formula, symmetry, system, method, result
Mo4NbGe10, "I4/mmm, no. 139", spin-orbit: if heavy, DFT-r2SCAN, "resistivity at 300 K of a square wire 8 nm wide in r2SCAN, with any correction for spin-orbit coupling 43.1 μΩ cm"
Be15Pd2Co, "P3m1, no. 156", spin-orbit: if heavy, DFT-r2SCAN, "resistivity at 300 K of a square wire 8 nm wide in r2SCAN, with any correction for spin-orbit coupling 40.5 μΩ cm"
Zr3Sc5LiN9, "Imm2, no. 44", spin-orbit: if heavy, DFT-r2SCAN, "resistivity at 300 K of a square wire 8 nm wide in r2SCAN, with any correction for spin-orbit coupling 34.1 μΩ cm"
AlRh4Mg3, "I4_1/amd, no. 141", -, DFT-r2SCAN, "resistivity at 300 K of a square wire 8 nm wide in r2SCAN, with any correction for spin-orbit coupling 15.8 μΩ cm; Drude lifetime of the electrons at 300 K in r2SCAN, with any correction for spin-orbit coupling 25.6 fs; phonon-limited resistivity at 77 K by Ziman's formula in r2SCAN, with any correction for spin-orbit coupling 0.80 μΩ cm; plasma energy in r2SCAN, with any correction for spin-orbit coupling 6.02 eV; rise of the phonon-limited resistivity with temperature at 300 K in r2SCAN, with any correction for spin-orbit coupling 0.367 % per K; ratio of the highest to the lowest resistivity by direction in r2SCAN, with any correction for spin-orbit coupling 1.00"
GaZn2Cu2, "P-3m1, no. 164", spin-orbit: if heavy, DFT-r2SCAN, "resistivity at 300 K of a square wire 8 nm wide in r2SCAN, with any correction for spin-orbit coupling 14.0 μΩ cm"
Ti4SiN3, "P6_3/mmc, no. 194", -, DFT-r2SCAN, "resistivity at 300 K of a square wire 8 nm wide in r2SCAN, with any correction for spin-orbit coupling 47.7 μΩ cm; Drude lifetime of the electrons at 300 K in r2SCAN, with any correction for spin-orbit coupling 7.1 fs; phonon-limited resistivity at 77 K by Ziman's formula in r2SCAN, with any correction for spin-orbit coupling 2.96 μΩ cm; plasma energy in r2SCAN, with any correction for spin-orbit coupling 4.33 eV; rise of the phonon-limited resistivity with temperature at 300 K 0.439 % per K; ratio of the highest to the lowest resistivity by direction in r2SCAN, with any correction for spin-orbit coupling 1.11"
Ti2ScN3, "Immm, no. 71", -, DFT-r2SCAN, "resistivity at 300 K of a square wire 8 nm wide in r2SCAN, with any correction for spin-orbit coupling 25.3 μΩ cm; Drude lifetime of the electrons at 300 K in r2SCAN, with any correction for spin-orbit coupling 6.9 fs; phonon-limited resistivity at 77 K by Ziman's formula in r2SCAN, with any correction for spin-orbit coupling 1.28 μΩ cm; plasma energy in r2SCAN, with any correction for spin-orbit coupling 6.08 eV; rise of the phonon-limited resistivity with temperature at 300 K 0.454 % per K; ratio of the highest to the lowest resistivity by direction in r2SCAN, with any correction for spin-orbit coupling 1.30"
Zr2ZnSi2As2, P-4m2, spin-orbit: if heavy, DFT-r2SCAN, "resistivity at 300 K of a square wire 8 nm wide in r2SCAN, with any correction for spin-orbit coupling 48.9 μΩ cm"
AlB2-type VB2, P6/mmm, spin-orbit: if heavy, DFT-r2SCAN, "resistivity at 300 K of a square wire 8 nm wide in r2SCAN, with any correction for spin-orbit coupling 13.8 μΩ cm"
Zr3MgP4, "Pm-3m, no. 221", spin-orbit: if heavy, DFT-r2SCAN, "resistivity at 300 K of a square wire 8 nm wide in r2SCAN, with any correction for spin-orbit coupling 41.6 μΩ cm"
ZnPd2, "I4/mmm, no. 139", spin-orbit: if heavy, DFT-r2SCAN, "resistivity at 300 K of a square wire 8 nm wide in r2SCAN, with any correction for spin-orbit coupling 12.9 μΩ cm"
GaZr2N, "P6_3/mmc, no. 194", spin-orbit: if heavy, DFT-r2SCAN, "resistivity at 300 K of a square wire 8 nm wide in r2SCAN, with any correction for spin-orbit coupling 44.1 μΩ cm"
NbMo7AsSe, P4mm, spin-orbit: if heavy, DFT-r2SCAN, "resistivity at 300 K of a square wire 8 nm wide in r2SCAN, with any correction for spin-orbit coupling 40.3 μΩ cm"
Zn12CuK, "Fm-3c, no. 226", spin-orbit: if heavy, DFT-r2SCAN, "resistivity at 300 K of a square wire 8 nm wide in r2SCAN, with any correction for spin-orbit coupling 52.3 μΩ cm"
Rh2CaSi2, "I4/mmm, no. 139", spin-orbit: if heavy, DFT-r2SCAN, "resistivity at 300 K of a square wire 8 nm wide in r2SCAN, with any correction for spin-orbit coupling 22.6 μΩ cm"
CoSc3C4, "Immm, no. 71", spin-orbit: if heavy, DFT-r2SCAN, "resistivity at 300 K of a square wire 8 nm wide in r2SCAN, with any correction for spin-orbit coupling 32.6 μΩ cm"
Ca2N, "R-3m, no. 166", spin-orbit: if heavy, DFT-r2SCAN, "resistivity at 300 K of a square wire 8 nm wide in r2SCAN, with any correction for spin-orbit coupling 26.1 μΩ cm"
MgSc5B4N4, "R-3m, no. 166", spin-orbit: if heavy, DFT-r2SCAN, "resistivity at 300 K of a square wire 8 nm wide in r2SCAN, with any correction for spin-orbit coupling 45.4 μΩ cm"
Ni2YCaH6, "Fm-3m, no. 225", spin-orbit: if heavy, DFT-r2SCAN, "resistivity at 300 K of a square wire 8 nm wide in r2SCAN, with any correction for spin-orbit coupling 17.0 μΩ cm"
Sc2LiO3, "Immm, no. 71", spin-orbit: if heavy, DFT-r2SCAN, "resistivity at 300 K of a square wire 8 nm wide in r2SCAN, with any correction for spin-orbit coupling 28.9 μΩ cm"
Zn2Cu, "Cmcm, no. 63", spin-orbit: if heavy, DFT-r2SCAN, "resistivity at 300 K of a square wire 8 nm wide in r2SCAN, with any correction for spin-orbit coupling 12.4 μΩ cm"
Be2Zr3Ge2, "Immm, no. 71", spin-orbit: if heavy, DFT-r2SCAN, "resistivity at 300 K of a square wire 8 nm wide in r2SCAN, with any correction for spin-orbit coupling 24.4 μΩ cm"
Zr5C4O, "R-3m, no. 166", -, DFT-r2SCAN, "resistivity at 300 K of a square wire 8 nm wide in r2SCAN, with any correction for spin-orbit coupling 55.6 μΩ cm; Drude lifetime of the electrons at 300 K in r2SCAN, with any correction for spin-orbit coupling 3.9 fs; phonon-limited resistivity at 77 K by Ziman's formula in r2SCAN, with any correction for spin-orbit coupling 7.49 μΩ cm; plasma energy in r2SCAN, with any correction for spin-orbit coupling 4.42 eV; rise of the phonon-limited resistivity with temperature at 300 K in r2SCAN, with any correction for spin-orbit coupling 0.408 % per K; ratio of the highest to the lowest resistivity by direction 1.99"
Zr2LiON2, "I4/mmm, no. 139", spin-orbit: if heavy, DFT-r2SCAN, "resistivity at 300 K of a square wire 8 nm wide in r2SCAN, with any correction for spin-orbit coupling 33.3 μΩ cm"
CaNaB4C4, "I422, no. 97", spin-orbit: if heavy, DFT-r2SCAN, "resistivity at 300 K of a square wire 8 nm wide in r2SCAN, with any correction for spin-orbit coupling 42.6 μΩ cm"
Sc2Mg7N, P-3m1, spin-orbit: if heavy, DFT-r2SCAN, "resistivity at 300 K of a square wire 8 nm wide in r2SCAN, with any correction for spin-orbit coupling 21.5 μΩ cm; product of density and phonon-limited resistivity at 300 K 30.7 μΩ cm g/cm³"
Mo4Ti3C7, "R-3m, no. 166", spin-orbit: if heavy, DFT-r2SCAN, "resistivity at 300 K of a square wire 8 nm wide in r2SCAN, with any correction for spin-orbit coupling 57.6 μΩ cm"
Be16BC7, "P4/mmm, no. 123", -, DFT-r2SCAN, "resistivity at 300 K of a square wire 8 nm wide in r2SCAN, with any correction for spin-orbit coupling 43.2 μΩ cm; Drude lifetime of the electrons at 300 K in r2SCAN, with any correction for spin-orbit coupling 14.0 fs; phonon-limited resistivity at 77 K by Ziman's formula in r2SCAN, with any correction for spin-orbit coupling 2.28 μΩ cm; plasma energy in r2SCAN, with any correction for spin-orbit coupling 2.70 eV; rise of the phonon-limited resistivity with temperature at 300 K 0.523 % per K; ratio of the highest to the lowest resistivity by direction in r2SCAN, with any correction for spin-orbit coupling 45.23"
TiSc3B8, "P6/mmm, no. 191", spin-orbit: if heavy, DFT-r2SCAN, "resistivity at 300 K of a square wire 8 nm wide in r2SCAN, with any correction for spin-orbit coupling 21.2 μΩ cm"
Zr2YN3, "P-3m1, no. 164", spin-orbit: if heavy, DFT-r2SCAN, "resistivity at 300 K of a square wire 8 nm wide in r2SCAN, with any correction for spin-orbit coupling 29.6 μΩ cm"
Nb9O8N, P4/mmm, spin-orbit: if heavy, DFT-r2SCAN, "resistivity at 300 K of a square wire 8 nm wide in r2SCAN, with any correction for spin-orbit coupling 42.1 μΩ cm"
CaNi2Si2, I4/mmm, spin-orbit: if heavy, DFT-r2SCAN, "resistivity at 300 K of a square wire 8 nm wide in r2SCAN, with any correction for spin-orbit coupling 22.0 μΩ cm"